DFT results

| compound | space group | case | method | remark | result |
|---|---|---|---|---|---|
| In3GaN3Sb | Amm2 | - | hybrid DFT (HSE06) | - | ΔEf 0.23 eV atom⁻¹ |
| sodium silver selenide NaAgSe | Cmme, #67 | on the lattice of NaAgS | DFT-PBEsol | doubtful | directional harmonic mean hole mass ⟨1/mh*⟩⁻¹ 0.841 mₑ |
| CsBiS2 | R3m | - | DFT-PBEsol | - | static dielectric constant 35.2 |
| calcium lanthanum bismuth oxide Ca₂LaBiO₆ | R3̄, #148 | - | DFT (r2SCAN) | doubtful | effective mass of electrons 0.94 mₑ |
| Mg2CuScS4 | I-42m | - | DFT (r2SCAN) | - | ΔEf -1.48 eV atom⁻¹ |
| Pd6NiAg | P4/mmm | - | DFT-PBEsol | without LO-TO splitting | highest-frequency Γ mode without LO–TO splitting 231 cm-1 |
| zirconium aluminum tin carbide Zr₆AlSnC₂ | Fm3̄m, #225 | on the lattice of Ti6AlSnC2 | DFT (r2SCAN) | - | mean NN distance 2.273 Å; ⟨d⟩ from the Zr site to its 2 NNs 2.099 Å |
| BeHg3Se3Te | Amm2 | - | DFT-PBEsol | - | cell volume per atom 27.0 Å^3/atom |